First-principles data

Compound  Symmetry  Functional  Remark  Energy of mixing ΔE_mix (reference states: MgCd4S5 and MgCd4Se5, both in space group I-4) [meV per atom]
Cd4MgSe3S2  C2  PBEsol+D3(BJ)  doubtful: it includes the strain energy of another functional's geometry  -0.216